| formula | space group | theory | result |
|---|---|---|---|
| monoclinic Cu3 Ge1 S1 Se3 | Cm | r²SCAN | C_abs/V of a small sphere in water (400–700 nm) 11 μm²/μm³; C_abs/V of a small sphere in water (700–1350 nm) 13 μm²/μm³ |
| Ti2Nb2Rh | I4/mmm | r²SCAN | nearest-neighbour Ti–Rh distance 2.72 Å; shortest Nb–Nb distance 2.78 Å |
| orthorhombic Ag1 Hg2 N1 O5 | Pnma | r2SCAN+rVV10 | mh* (∥ c) 1.6 mₑ; mh* (∥ b) 4.9 mₑ; mh* (∥ a) 7.6 mₑ |
| olivine-type LiScGeO₄ | - | r²SCAN | mh* (∥ b) 1.1 mₑ; mh* (∥ c) 8.2 mₑ; mh* (∥ a) 11 mₑ |